Relaxed structures from a DFT study of Be on Si's site at the C core of the basal 90° Shockley partial in SiC (P63mc)

They can include metastable forms and reference structures, such as a clean host or a free molecule. Learned potentials proposed many of the starting structures, and made any amorphous part.

The defect in the dipole's cell (BeC448Si447, charge -2), relaxed in r2SCAN:
896
Lattice="19.5527 -20.1928 -1.5565 17.7566 20.1928 1.5522 0 0 12.3107" pbc="T T T"
C 8.893 -5.504 -0.063
C 17.579 -17.965 -0.013
Si 19.373 -17.343 -0.008
C 19.455 -15.449 -0.01
Si 15.94 -14.795 -0.01
Si 21.247 -14.825 -0.01
C 15.97 -12.906 -0.011
C 21.283 -12.92 -0.012
Si 14.206 -12.274 -0.011
Si 19.514 -12.288 -0.011
Si 24.855 -12.311 -0.019
C 14.204 -10.403 -0.013
C 19.521 -10.396 -0.011
C 24.865 -10.395 -0.014
Si 12.428 -9.788 -0.014
Si 17.742 -9.765 -0.011
Si 23.085 -9.756 -0.012
Si 28.433 -9.762 -0.015
C 12.412 -7.918 -0.02
C 17.721 -7.874 -0.011
C 23.076 -7.843 -0.009
C 28.443 -7.829 -0.008
Si 8.885 -7.344 -0.034
Si 14.17 -7.281 -0.013
Si 19.489 -7.24 -0.01
Si 24.858 -7.198 -0.008
Si 30.235 -7.207 -0.016
C 14.132 -5.411 -0.01
C 19.437 -5.351 -0.008
C 24.83 -5.285 -0.003
C 30.261 -5.287 -0.02
Si 10.646 -4.872 -0.021
Si 5.416 -4.804 -0.019
Si 15.871 -4.746 -0.008
Si 21.2 -4.706 -0.009
Si 32.083 -4.69 -0.011
Si 26.619 -4.618 0.032
C 10.67 -3.055 -0.015
C 5.494 -2.924 -0.015
C 15.776 -2.858 -0.001
C 21.087 -2.811 -0.012
C 32.164 -2.783 -0.015
Si 3.801 -2.233 0.013
Si 13.981 -2.249 0.003
Si 19.263 -2.198 -0.006
Si 24.641 -2.115 0.012
Si 30.376 -2.108 -0.028
C 13.776 -0.367 0.022
C 19.056 -0.313 -0.004
C 36.011 -0.304 -0.005
C 26.564 -2.683 0.092
C 4.061 -0.344 0.072
Si 5.968 0.243 0.136
Si 11.928 0.214 0.086
Si 27.169 0.537 0.372
C 8.089 -3.009 1.349
Be 9.416 0.185 1.289
Si 25.078 0.535 1.404
C 8.933 2.12 1.439
C 20.23 -17.98 1.534
C 22.119 -15.465 1.53
C 16.806 -15.433 1.528
Si 23.925 -14.853 1.522
Si 18.586 -14.809 1.528
C 13.325 -12.884 1.528
C 18.623 -12.912 1.527
C 23.953 -12.937 1.522
Si 16.857 -12.281 1.527
Si 22.181 -12.296 1.526
C 11.549 -10.412 1.526
C 16.86 -10.399 1.527
C 22.191 -10.393 1.527
C 27.54 -10.405 1.523
Si 9.772 -9.804 1.524
Si 15.084 -9.775 1.527
Si 20.409 -9.762 1.528
Si 25.761 -9.755 1.525
C 9.765 -7.944 1.511
C 15.063 -7.895 1.525
C 20.391 -7.862 1.529
C 25.762 -7.83 1.53
Si 11.528 -7.318 1.525
Si 16.822 -7.255 1.528
Si 22.167 -7.225 1.529
Si 27.55 -7.188 1.535
C 6.264 -5.451 1.516
C 11.509 -5.466 1.528
C 16.773 -5.373 1.53
C 22.119 -5.33 1.531
C 27.557 -5.266 1.547
Si 8.04 -4.849 1.454
Si 13.239 -4.782 1.527
Si 18.524 -4.725 1.531
Si 23.892 -4.676 1.534
Si 29.386 -4.656 1.533
C 2.891 -2.87 1.543
C 13.174 -2.906 1.54
C 18.414 -2.834 1.533
C 23.776 -2.781 1.536
C 29.455 -2.758 1.534
Si 6.395 -2.339 1.527
Si 11.395 -2.283 1.524
Si 16.605 -2.216 1.539
Si 21.937 -2.175 1.532
Si 33.12 -2.174 1.528
C 21.693 -0.293 1.53
C 33.36 -0.281 1.501
Si 19.89 0.327 1.539
Si 35.164 0.336 1.525
Si 29.926 0.394 1.525
C 14.376 2.174 1.548
C 19.723 2.22 1.541
Si 10.691 2.708 1.514
Si 5.192 2.791 1.546
Si 16.14 2.815 1.544
Si 21.465 2.864 1.539
Si 31.858 2.894 1.545
C 5.248 4.699 1.536
C 10.686 4.654 1.532
C 16.064 4.71 1.542
C 21.395 4.749 1.545
C 31.921 4.779 1.544
Si 7.063 5.304 1.509
Si 12.455 5.303 1.539
Si 17.831 5.352 1.542
Si 28.425 5.458 1.548
C 7.076 7.235 1.527
C 12.443 7.226 1.54
C 17.797 7.249 1.543
C 23.118 7.282 1.547
C 28.425 7.321 1.543
Si 10.653 7.849 1.537
Si 16.009 7.866 1.543
Si 21.34 7.888 1.544
Si 26.65 7.917 1.548
C 10.658 9.774 1.542
C 16.007 9.764 1.544
C 21.329 9.764 1.543
C 26.644 9.775 1.538
Si 14.228 10.4 1.544
Si 19.558 10.397 1.544
Si 24.868 10.387 1.54
C 14.252 12.309 1.547
C 19.573 12.287 1.545
C 24.867 12.25 1.535
Si 16.042 12.929 1.547
Si 21.351 12.902 1.543
C 16.097 14.824 1.55
C 21.392 14.781 1.544
Si 27.662 -2.093 1.608
C 11.154 -0.451 1.584
C 1.345 -0.316 1.552
C 16.392 -0.332 1.556
Si 3.163 0.302 1.568
Si 14.553 0.277 1.576
C 3.352 2.195 1.552
C 30.083 2.288 1.559
C 24.91 2.386 1.551
Si 26.661 2.991 1.602
C 26.664 4.846 1.574
Si 23.144 5.404 1.551
Si 17.896 15.451 1.55
C 18.006 17.346 1.556
Si 16.26 17.994 1.553
C 28.156 -0.239 1.738
C 6.756 -0.513 1.763
C 8.289 -0.505 2.482
Si 8.812 -2.298 2.889
Si 7.96 2.716 2.949
Si 8.883 -7.33 3.044
C 8.879 -5.478 3.018
Si 10.615 -4.816 3.046
Si 24.682 -2.119 3.044
C 24.41 -0.237 3.001
C 30.82 -0.249 3.015
Si 22.552 0.36 3.048
C 7.947 4.657 3.036
C 17.574 -17.964 3.067
Si 19.369 -17.342 3.07
C 19.452 -15.448 3.068
Si 15.95 -14.782 3.067
Si 21.244 -14.824 3.067
C 15.977 -12.898 3.067
C 21.282 -12.92 3.065
Si 14.208 -12.276 3.068
Si 19.512 -12.288 3.067
Si 24.856 -12.312 3.059
C 14.206 -10.406 3.066
C 19.52 -10.396 3.067
C 24.866 -10.396 3.064
Si 12.431 -9.792 3.064
Si 17.741 -9.766 3.067
Si 23.085 -9.756 3.066
Si 28.433 -9.761 3.065
C 12.418 -7.928 3.059
C 17.72 -7.875 3.067
C 23.076 -7.844 3.068
C 28.443 -7.828 3.074
Si 14.171 -7.281 3.062
Si 19.488 -7.241 3.068
Si 24.859 -7.199 3.068
Si 30.236 -7.206 3.076
C 14.134 -5.41 3.063
C 19.435 -5.353 3.07
C 24.832 -5.288 3.069
C 30.263 -5.288 3.085
Si 5.418 -4.809 3.064
Si 15.871 -4.744 3.069
Si 21.198 -4.708 3.07
Si 32.09 -4.697 3.075
Si 26.622 -4.621 3.076
C 5.503 -2.937 3.072
C 10.574 -2.938 3.053
C 15.773 -2.855 3.077
C 21.081 -2.816 3.07
C 32.183 -2.802 3.08
C 26.572 -2.687 3.079
Si 3.796 -2.243 3.08
Si 13.975 -2.244 3.079
Si 19.26 -2.199 3.073
Si 30.414 -2.112 3.071
C 13.706 -0.368 3.14
C 3.971 -0.347 3.113
C 19.047 -0.315 3.071
C 36 -0.302 3.076
Si 5.781 0.239 3.144
Si 11.79 0.203 3.144
Si 0.508 0.321 3.094
Si 17.24 0.309 3.083
Si 32.565 0.36 3.053
C 6.066 2.135 3.072
C 11.653 2.112 3.082
C 17.068 2.203 3.08
C 22.353 2.247 3.081
C 32.71 2.255 3.077
C 27.526 2.377 3.149
Si 2.492 2.828 3.093
Si 13.432 2.769 3.084
Si 18.818 2.841 3.077
Si 24.068 2.93 3.101
Si 34.487 2.87 3.077
Si 29.276 2.999 3.093
C 13.373 4.677 3.08
C 18.739 4.729 3.08
C 24.029 4.8 3.101
C 29.299 4.85 3.083
Si 9.755 5.271 3.059
Si 15.148 5.328 3.081
Si 20.496 5.373 3.082
Si 25.781 5.445 3.107
Si 31.07 5.436 3.082
C 9.757 7.212 3.075
C 15.12 7.237 3.082
C 20.462 7.262 3.083
C 25.769 7.31 3.091
Si 7.978 7.861 3.07
Si 13.329 7.855 3.08
Si 18.681 7.877 3.081
Si 23.993 7.905 3.086
Si 29.31 7.92 3.082
C 13.332 9.767 3.083
C 18.672 9.764 3.082
C 23.984 9.769 3.08
Si 11.553 10.417 3.081
Si 16.898 10.398 3.083
Si 22.213 10.394 3.081
C 11.569 12.345 3.086
C 16.92 12.297 3.085
C 22.22 12.272 3.08
Si 13.368 12.95 3.085
Si 18.702 12.919 3.085
Si 23.996 12.878 3.073
C 18.756 14.808 3.087
C 13.413 14.852 3.086
Si 20.545 15.431 3.085
Si 15.225 15.467 3.088
C 15.329 17.366 3.089
Si 18.918 17.981 3.096
Si 27.876 0.564 3.444
Si 8.339 0.205 4.257
C 8.064 -3.007 4.492
Si 29.97 0.54 4.473
C 8.791 2.088 4.506
C 20.229 -17.978 4.609
C 22.118 -15.463 4.605
C 16.804 -15.435 4.607
Si 23.922 -14.851 4.597
Si 18.585 -14.81 4.608
C 13.322 -12.89 4.607
C 18.623 -12.913 4.606
C 23.952 -12.936 4.598
Si 16.857 -12.281 4.607
Si 22.18 -12.296 4.603
C 11.549 -10.411 4.603
C 16.859 -10.398 4.606
C 22.191 -10.393 4.605
C 27.539 -10.406 4.601
Si 9.772 -9.804 4.598
Si 15.083 -9.773 4.605
Si 20.41 -9.761 4.605
Si 25.761 -9.754 4.603
C 9.765 -7.945 4.583
C 15.063 -7.893 4.604
C 20.393 -7.86 4.606
C 25.761 -7.828 4.608
Si 11.527 -7.317 4.588
Si 16.822 -7.255 4.606
Si 22.17 -7.223 4.607
Si 27.545 -7.179 4.613
C 6.26 -5.462 4.597
C 11.507 -5.459 4.58
C 16.773 -5.372 4.608
C 22.126 -5.325 4.608
C 27.535 -5.242 4.626
Si 8.026 -4.855 4.554
Si 13.245 -4.794 4.6
Si 18.524 -4.725 4.609
Si 23.903 -4.668 4.607
Si 29.34 -4.605 4.61
C 2.893 -2.865 4.621
C 13.182 -2.919 4.61
C 18.413 -2.834 4.612
C 23.81 -2.765 4.599
C 29.338 -2.63 4.606
Si 11.408 -2.36 4.616
Si 6.39 -2.29 4.607
Si 16.608 -2.216 4.614
Si 21.949 -2.172 4.602
Si 33.13 -2.175 4.61
C 1.357 -0.317 4.642
C 16.409 -0.331 4.624
C 21.694 -0.293 4.579
C 33.361 -0.282 4.608
Si 14.589 0.283 4.633
Si 19.889 0.327 4.6
Si 35.162 0.337 4.618
Si 25.118 0.387 4.6
C 3.365 2.191 4.637
C 14.395 2.179 4.62
C 19.719 2.22 4.615
C 24.957 2.285 4.632
C 30.141 2.39 4.622
Si 10.673 2.671 4.589
Si 5.209 2.78 4.625
Si 16.153 2.82 4.618
Si 21.459 2.865 4.616
Si 31.892 2.936 4.618
C 10.652 4.619 4.609
C 5.254 4.691 4.617
C 16.07 4.713 4.619
C 21.392 4.75 4.621
C 26.662 4.833 4.649
C 31.94 4.808 4.619
Si 7.066 5.296 4.587
Si 12.445 5.288 4.614
Si 17.835 5.354 4.619
Si 23.138 5.417 4.627
Si 28.425 5.448 4.631
C 7.078 7.23 4.607
C 12.434 7.215 4.618
C 17.798 7.251 4.62
C 23.114 7.29 4.624
C 28.425 7.315 4.623
Si 10.65 7.851 4.613
Si 16.011 7.867 4.619
Si 21.338 7.891 4.622
Si 26.651 7.916 4.626
C 10.658 9.775 4.619
C 16.007 9.765 4.621
C 21.328 9.767 4.62
C 26.643 9.773 4.616
Si 14.229 10.402 4.621
Si 19.558 10.397 4.621
Si 24.869 10.389 4.617
C 14.252 12.312 4.623
C 19.573 12.287 4.623
C 24.868 12.255 4.612
Si 16.042 12.93 4.624
Si 21.35 12.902 4.62
C 16.097 14.825 4.626
C 21.392 14.78 4.622
Si 17.896 15.452 4.627
C 18.005 17.349 4.633
Si 16.257 17.995 4.631
Si 27.38 -2.064 4.674
C 6.583 -0.399 4.699
Si 3.183 0.298 4.667
Si 26.667 2.973 4.676
C 11.022 -0.534 4.825
C 26.894 -0.232 4.799
C 9.479 -0.55 5.504
Si 8.973 -2.38 5.967
C 17.578 -17.965 6.143
Si 19.373 -17.343 6.148
C 19.454 -15.449 6.146
Si 15.94 -14.795 6.145
Si 21.246 -14.825 6.145
C 15.97 -12.906 6.144
C 21.283 -12.92 6.143
Si 14.205 -12.274 6.144
Si 19.513 -12.288 6.144
Si 24.854 -12.311 6.136
C 14.204 -10.403 6.142
C 19.521 -10.396 6.144
C 24.865 -10.396 6.142
Si 12.428 -9.788 6.141
Si 17.742 -9.765 6.144
Si 23.085 -9.756 6.144
Si 28.434 -9.761 6.14
C 12.411 -7.917 6.136
C 17.721 -7.874 6.144
C 23.076 -7.843 6.146
C 28.443 -7.829 6.147
Si 8.884 -7.346 6.12
Si 14.169 -7.28 6.142
Si 19.489 -7.24 6.145
Si 24.858 -7.198 6.147
Si 30.236 -7.206 6.139
C 8.89 -5.503 6.093
C 14.13 -5.407 6.145
C 19.438 -5.351 6.147
C 30.262 -5.287 6.135
Si 10.644 -4.881 6.134
Si 5.415 -4.807 6.134
Si 15.872 -4.747 6.147
Si 21.201 -4.706 6.146
Si 32.083 -4.69 6.145
C 10.654 -3.055 6.143
C 5.492 -2.926 6.135
C 21.088 -2.811 6.144
C 32.164 -2.783 6.14
Si 19.265 -2.197 6.148
Si 30.377 -2.108 6.127
C 24.233 -0.261 6.104
C 30.642 -0.216 6.08
Si 22.488 0.35 6.129
Si 32.498 0.371 6.126
C 11.687 2.121 6.138
Si 7.957 2.72 6.084
Si 13.458 2.788 6.149
C 7.955 4.651 6.127
Si 9.758 5.277 6.143
Si 7.977 7.862 6.147
C 24.83 -5.285 6.152
Si 26.619 -4.618 6.187
C 15.775 -2.858 6.154
C 26.564 -2.683 6.247
Si 13.983 -2.252 6.154
Si 3.796 -2.235 6.166
Si 24.641 -2.115 6.167
C 13.785 -0.367 6.179
C 4.045 -0.344 6.228
C 19.059 -0.313 6.151
C 36.011 -0.304 6.151
Si 11.982 0.225 6.213
Si 0.503 0.322 6.169
Si 17.24 0.31 6.163
C 6.096 2.145 6.185
C 17.067 2.204 6.161
C 22.344 2.246 6.151
C 32.698 2.256 6.156
C 27.514 2.354 6.227
Si 2.488 2.832 6.168
Si 18.82 2.839 6.158
Si 24.063 2.934 6.155
Si 29.268 2.947 6.176
Si 34.483 2.867 6.159
C 13.38 4.687 6.155
C 18.74 4.729 6.159
C 24.027 4.802 6.159
C 29.293 4.819 6.169
Si 15.154 5.334 6.155
Si 20.497 5.372 6.16
Si 25.781 5.443 6.181
Si 31.063 5.425 6.16
C 9.758 7.213 6.152
C 15.123 7.239 6.158
C 20.463 7.261 6.161
C 25.769 7.309 6.167
Si 13.331 7.855 6.155
Si 18.681 7.877 6.16
Si 23.993 7.905 6.163
Si 29.31 7.922 6.16
C 13.334 9.765 6.158
C 18.672 9.765 6.16
C 23.984 9.769 6.157
Si 11.555 10.413 6.159
Si 16.898 10.398 6.16
Si 22.212 10.393 6.159
C 11.575 12.333 6.163
C 16.919 12.297 6.162
C 22.218 12.27 6.158
Si 13.37 12.947 6.165
Si 18.702 12.92 6.162
Si 23.994 12.872 6.152
C 13.419 14.848 6.168
C 18.756 14.809 6.165
Si 20.546 15.433 6.163
Si 15.228 15.466 6.167
C 15.336 17.364 6.17
Si 18.919 17.981 6.175
Si 5.929 0.244 6.278
Si 27.169 0.537 6.527
Si 9.401 0.202 7.343
C 8.078 -3.021 7.525
Si 8.034 -4.865 7.615
Si 25.078 0.535 7.559
C 8.967 2.101 7.566
C 20.231 -17.979 7.69
C 22.119 -15.465 7.686
C 16.806 -15.433 7.683
Si 23.924 -14.853 7.679
Si 18.586 -14.809 7.683
C 13.325 -12.884 7.683
C 18.623 -12.912 7.683
C 23.953 -12.937 7.677
Si 16.857 -12.281 7.682
Si 22.18 -12.296 7.681
C 11.549 -10.412 7.681
C 16.86 -10.399 7.682
C 22.191 -10.393 7.683
C 27.54 -10.405 7.678
Si 9.772 -9.805 7.679
Si 15.084 -9.775 7.681
Si 20.409 -9.762 7.683
Si 25.761 -9.755 7.681
C 9.765 -7.944 7.666
C 15.064 -7.895 7.679
C 20.392 -7.862 7.684
C 25.762 -7.83 7.685
Si 11.528 -7.32 7.681
Si 16.823 -7.255 7.683
Si 22.167 -7.225 7.685
Si 27.55 -7.188 7.69
C 6.259 -5.455 7.672
C 11.509 -5.464 7.683
C 16.774 -5.372 7.685
C 22.119 -5.33 7.686
C 27.557 -5.266 7.703
Si 13.239 -4.784 7.683
Si 18.525 -4.725 7.686
Si 23.892 -4.676 7.689
Si 29.386 -4.656 7.689
C 2.89 -2.87 7.698
C 13.168 -2.897 7.694
C 18.415 -2.834 7.687
C 23.776 -2.781 7.691
C 29.455 -2.758 7.689
Si 6.379 -2.354 7.679
Si 11.39 -2.308 7.679
Si 16.609 -2.216 7.693
Si 21.937 -2.175 7.688
Si 33.12 -2.174 7.683
C 11.156 -0.42 7.739
C 1.343 -0.316 7.71
C 16.397 -0.331 7.709
C 21.693 -0.293 7.685
C 33.36 -0.281 7.657
Si 3.157 0.302 7.728
Si 14.569 0.282 7.733
Si 19.891 0.328 7.695
Si 35.164 0.336 7.681
Si 29.926 0.394 7.68
C 3.352 2.195 7.709
C 14.381 2.177 7.703
C 19.724 2.22 7.696
C 30.082 2.288 7.714
C 24.91 2.386 7.707
Si 5.188 2.794 7.702
Si 10.752 2.75 7.671
Si 16.147 2.818 7.699
Si 21.465 2.865 7.695
Si 31.858 2.894 7.7
C 5.247 4.7 7.692
C 10.687 4.661 7.686
C 16.066 4.712 7.697
C 21.395 4.749 7.7
C 26.664 4.846 7.729
C 31.92 4.779 7.699
Si 7.059 5.306 7.665
Si 12.465 5.311 7.694
Si 17.833 5.353 7.697
Si 23.144 5.404 7.706
Si 28.425 5.459 7.704
C 7.076 7.234 7.683
C 12.443 7.227 7.696
C 17.797 7.25 7.698
C 23.118 7.282 7.702
C 28.425 7.321 7.698
Si 10.652 7.85 7.693
Si 16.01 7.867 7.698
Si 21.34 7.888 7.7
Si 26.65 7.918 7.703
C 10.658 9.774 7.697
C 16.007 9.764 7.699
C 21.329 9.765 7.698
C 26.644 9.775 7.693
Si 14.229 10.4 7.699
Si 19.558 10.397 7.699
Si 24.868 10.387 7.695
C 14.252 12.309 7.702
C 19.573 12.287 7.7
C 24.866 12.25 7.69
Si 16.042 12.929 7.702
Si 21.35 12.902 7.698
C 16.097 14.824 7.705
C 21.391 14.781 7.699
Si 17.896 15.45 7.705
C 18.006 17.346 7.712
Si 16.26 17.994 7.709
Si 27.662 -2.093 7.763
Si 26.661 2.991 7.758
C 6.732 -0.516 7.899
C 28.156 -0.239 7.893
C 8.253 -0.511 8.601
Si 8.807 -2.33 9.083
Si 7.948 2.715 9.134
C 17.574 -17.964 9.222
Si 19.369 -17.342 9.226
C 19.452 -15.448 9.223
Si 15.95 -14.782 9.223
Si 21.244 -14.824 9.223
C 15.977 -12.898 9.223
C 21.282 -12.92 9.22
Si 14.208 -12.276 9.223
Si 19.512 -12.288 9.222
Si 24.857 -12.313 9.214
C 14.206 -10.406 9.221
C 19.52 -10.396 9.222
C 24.866 -10.396 9.219
Si 12.431 -9.793 9.219
Si 17.741 -9.766 9.222
Si 23.085 -9.757 9.221
Si 28.433 -9.761 9.22
C 12.418 -7.928 9.214
C 17.72 -7.875 9.222
C 23.077 -7.844 9.223
C 28.443 -7.828 9.23
Si 8.884 -7.334 9.201
Si 14.172 -7.282 9.217
Si 19.488 -7.241 9.223
Si 24.859 -7.2 9.224
Si 30.236 -7.207 9.232
C 8.879 -5.482 9.176
C 14.135 -5.41 9.216
C 19.435 -5.353 9.225
C 24.832 -5.288 9.225
C 30.263 -5.288 9.24
Si 5.416 -4.812 9.222
Si 10.616 -4.822 9.205
Si 15.873 -4.745 9.224
Si 21.198 -4.708 9.225
Si 32.09 -4.697 9.231
Si 26.622 -4.621 9.231
C 5.499 -2.938 9.229
C 10.574 -2.937 9.208
C 15.776 -2.855 9.229
C 21.081 -2.816 9.225
C 32.183 -2.802 9.235
C 26.572 -2.687 9.234
Si 3.793 -2.245 9.238
Si 13.98 -2.248 9.238
Si 19.261 -2.199 9.228
Si 24.682 -2.119 9.2
Si 30.414 -2.112 9.226
C 19.047 -0.315 9.226
C 36 -0.302 9.232
C 24.41 -0.237 9.156
C 30.82 -0.249 9.171
Si 17.242 0.309 9.24
Si 22.552 0.36 9.204
Si 32.565 0.36 9.208
C 6.069 2.133 9.224
C 11.662 2.116 9.239
C 17.068 2.204 9.236
C 22.353 2.247 9.236
C 32.71 2.255 9.233
Si 13.444 2.775 9.245
Si 18.819 2.842 9.234
Si 34.486 2.87 9.233
Si 29.276 2.999 9.249
C 7.952 4.647 9.181
C 13.375 4.68 9.235
C 18.739 4.73 9.236
C 29.299 4.85 9.238
Si 9.758 5.273 9.223
Si 15.151 5.331 9.238
Si 20.497 5.373 9.238
Si 31.07 5.436 9.237
C 9.757 7.21 9.23
C 15.121 7.238 9.237
C 20.462 7.262 9.238
C 25.769 7.31 9.246
Si 7.978 7.861 9.225
Si 13.33 7.856 9.238
Si 18.681 7.877 9.237
Si 23.993 7.905 9.241
Si 29.31 7.92 9.237
C 13.332 9.767 9.239
C 18.672 9.764 9.237
C 23.983 9.769 9.235
Si 11.553 10.417 9.237
Si 16.898 10.398 9.238
Si 22.212 10.393 9.236
C 11.569 12.344 9.241
C 16.92 12.297 9.24
C 22.218 12.271 9.236
Si 18.702 12.919 9.24
Si 23.993 12.874 9.229
Si 13.368 12.95 9.24
C 18.755 14.808 9.243
C 13.413 14.852 9.241
Si 20.544 15.43 9.241
Si 15.225 15.467 9.243
C 15.329 17.366 9.245
C 13.714 -0.368 9.284
C 3.977 -0.348 9.269
Si 5.783 0.237 9.308
Si 11.831 0.205 9.34
Si 0.508 0.321 9.252
C 27.526 2.377 9.304
Si 2.492 2.829 9.251
Si 24.068 2.93 9.256
C 24.029 4.8 9.256
Si 25.781 5.445 9.263
Si 18.916 17.98 9.252
Si 27.875 0.564 9.599
Si 8.376 0.207 10.448
Si 29.97 0.54 10.629
C 9.766 -7.946 10.739
Si 11.527 -7.317 10.744
C 11.509 -5.46 10.735
Si 8.022 -4.861 10.714
C 8.054 -3.02 10.657
C 21.693 -0.293 10.735
C 8.796 2.09 10.659
Si 7.068 5.291 10.747
C 20.23 -17.978 10.763
C 22.119 -15.463 10.76
C 16.804 -15.435 10.762
Si 23.924 -14.852 10.753
Si 18.585 -14.81 10.763
C 13.322 -12.891 10.762
C 18.623 -12.913 10.762
C 23.953 -12.936 10.753
Si 16.857 -12.281 10.762
Si 22.181 -12.296 10.758
C 11.55 -10.412 10.758
C 16.86 -10.399 10.762
C 22.191 -10.393 10.76
C 27.539 -10.407 10.755
Si 9.773 -9.805 10.754
Si 15.084 -9.774 10.76
Si 20.41 -9.761 10.761
Si 25.762 -9.754 10.759
C 15.063 -7.893 10.758
C 20.393 -7.86 10.762
C 25.761 -7.828 10.763
Si 16.822 -7.255 10.761
Si 22.169 -7.223 10.762
Si 27.545 -7.179 10.769
C 6.256 -5.467 10.754
C 16.773 -5.372 10.763
C 22.126 -5.325 10.763
C 27.535 -5.242 10.781
Si 13.249 -4.797 10.757
Si 18.524 -4.725 10.764
Si 23.903 -4.669 10.762
Si 29.34 -4.605 10.765
C 2.893 -2.865 10.778
C 13.196 -2.928 10.762
C 18.413 -2.834 10.767
C 23.81 -2.765 10.754
C 29.338 -2.63 10.761
Si 11.427 -2.358 10.774
Si 6.391 -2.297 10.77
Si 16.607 -2.216 10.771
Si 21.948 -2.173 10.758
Si 33.13 -2.175 10.765
Si 27.38 -2.064 10.83
C 6.613 -0.405 10.847
C 1.361 -0.317 10.798
C 16.407 -0.332 10.776
C 33.361 -0.282 10.763
Si 3.19 0.297 10.828
Si 14.583 0.281 10.799
Si 19.888 0.327 10.756
Si 35.161 0.337 10.774
Si 25.118 0.387 10.755
C 3.368 2.19 10.791
C 14.392 2.178 10.778
C 19.718 2.22 10.771
C 24.957 2.285 10.788
C 30.14 2.39 10.777
Si 10.674 2.668 10.761
Si 5.212 2.778 10.789
Si 16.15 2.819 10.776
Si 21.458 2.865 10.772
Si 31.892 2.936 10.774
Si 26.667 2.973 10.831
C 10.652 4.618 10.765
C 5.255 4.69 10.771
C 16.069 4.712 10.775
C 21.392 4.75 10.776
C 26.662 4.833 10.805
C 31.94 4.808 10.775
Si 12.445 5.288 10.773
Si 17.834 5.354 10.775
Si 23.138 5.417 10.782
Si 28.425 5.448 10.787
C 7.078 7.227 10.758
C 12.435 7.215 10.773
C 17.798 7.25 10.776
C 23.114 7.29 10.78
C 28.425 7.314 10.779
Si 10.65 7.85 10.771
Si 16.011 7.867 10.776
Si 21.338 7.891 10.777
Si 26.651 7.916 10.782
C 10.658 9.774 10.774
C 16.007 9.764 10.776
C 21.327 9.766 10.775
C 26.643 9.773 10.771
Si 14.229 10.402 10.777
Si 19.557 10.397 10.777
Si 24.869 10.387 10.772
C 14.252 12.312 10.779
C 19.572 12.286 10.778
C 24.867 12.254 10.767
Si 16.042 12.93 10.779
Si 21.349 12.901 10.776
C 16.097 14.825 10.781
C 21.391 14.779 10.778
Si 17.896 15.452 10.783
C 18.005 17.349 10.789
Si 16.257 17.995 10.786
C 11.066 -0.54 10.944
C 26.894 -0.232 10.955
C 9.546 -0.615 11.517
Si 9.008 -2.323 12.102
C 30.642 -0.216 12.235
C 24.233 -0.261 12.259
Si 0.504 0.322 12.324
Si 17.234 0.308 12.32
Si 22.487 0.35 12.284
Si 32.498 0.371 12.281
C 6.098 2.143 12.339
C 11.672 2.117 12.299
C 17.065 2.202 12.317
C 22.344 2.246 12.307
C 32.698 2.256 12.311
Si 7.975 2.698 12.281
Si 2.49 2.832 12.324
Si 13.439 2.78 12.31
Si 18.818 2.838 12.313
Si 24.063 2.934 12.31
Si 29.268 2.947 12.332
Si 34.482 2.867 12.314
C 7.952 4.652 12.277
C 13.377 4.684 12.311
C 18.739 4.728 12.314
C 24.027 4.802 12.314
C 29.293 4.819 12.324
Si 9.755 5.271 12.306
Si 15.15 5.331 12.312
Si 20.497 5.372 12.316
Si 25.781 5.443 12.336
Si 31.063 5.425 12.316
C 9.758 7.212 12.307
C 15.122 7.238 12.313
C 20.462 7.261 12.316
C 25.769 7.308 12.323
Si 7.978 7.859 12.302
Si 13.33 7.854 12.312
Si 18.681 7.877 12.315
Si 23.993 7.905 12.318
Si 29.31 7.921 12.315
C 13.334 9.765 12.313
C 18.672 9.764 12.316
C 23.984 9.769 12.313
Si 11.555 10.412 12.314
Si 16.898 10.398 12.316
Si 22.211 10.391 12.314
C 11.575 12.333 12.319
C 16.919 12.297 12.318
C 22.217 12.268 12.314
Si 13.37 12.947 12.32
Si 18.702 12.92 12.318
Si 23.992 12.869 12.309
C 13.419 14.848 12.323
C 18.756 14.809 12.32
Si 20.545 15.433 12.32
Si 15.228 15.466 12.322
C 15.336 17.364 12.326
Si 18.919 17.981 12.332
C 27.514 2.354 12.383
